DFT results

With r2SCAN, we obtain for Ca₂Au₂Pb (P4/mbm, no. 127) a width of the hyperbolic region of 0.00 eV and a mean interband ε″ (800–2500 nm) of 25.
Calculations on Li₂RuO₃ (lithium ruthenate) (C2/c, no. 15) with r2SCAN yield an electron effective mass m_n* (density of states) of 3.5 m₀, a N_c at 300 K of 1.6e+20 cm⁻³, a spacing of the two lowest conduction bands in the spin channel of the CBM of 0.15 eV, a m_h of 1.2 m₀, a valence band DOS mass of 1.8 m₀ and an effective valence band density of states (300 K) of 6e+19 cm⁻³.
Calculations on Fe4Ni5Pt3 (P-1) with r2SCAN yield a saturation magnetic polarisation J_s of 1.33 T and a spin polarisation at the Fermi level of -65 %.
With r2SCAN+rVV10, we obtain for CaMg₅(CO₃)(PO₄)₃(OH) (P-1, no. 2) an elastic shear modulus of 59.9 GPa, a Young's modulus of 149 GPa, a Poisson's coefficient ν of 0.24, a density ρ of 3.06 g cm⁻³, a bulk modulus under hydrostatic loading of 93.9 GPa and a Ranganathan–Ostoja-Starzewski anisotropy index of 0.23. Experiment gives it a density of 3.01 g/cm³ (heneuite, calculated from X-ray cell).
Calculations on C4H16Cl2N2O10 (P21/c) with r2SCAN+rVV10 shifted to the HSE06 gap yield a direct absorption edge (α = 1 μm⁻¹) of 8.49 eV, a calculated optical absorption onset relative to E_g of 0.62 eV, a direct absorption edge (α = 10 μm⁻¹) of 9.26 eV, a 589 nm absorption coefficient due to k-conserving transitions of 0.00 per μm and an ideal solar cell efficiency η (thickness L = 0.5 μm, direct absorption) of 0.0 %.
Calculations on Ge₂Br₃Cl (C2/m, no. 12) with r2SCAN+rVV10 yield an energy above the convex hull of 26 meV per atom, a cohesive energy of 2.95 eV per atom and a density ρ of 3.95 g cm⁻³.
Calculations on La3AgAl3Ge2 (P-62m) with r2SCAN yield a wavelength at the reflectance minimum of 610 nm and a reflectance at the dip of 55 %.
Calculations on Zr₆Pd₇Ga₁₆ (Fm-3m, no. 225) with r2SCAN yield a Zr 4d partial density of states at the Fermi level per eV per Zr atom of 0.70, a Pd 4d partial density of states at the Fermi level per eV per Pd atom of 0.16, a Ga 4s partial density of states at the Fermi level per eV per Ga atom of 0.031 and a Ga 4p partial density of states at the Fermi level per eV per Ga atom of 0.22.